First-principles data

trigonal mercury dichloride (P3m1), at the lattice parameters of HgBr2 by HSE06 hybrid DFT → computed direct gap E_g,dir 3.332 eV; vs measured: unstrained HgCl2 (Pnma): band gap 4.4 eV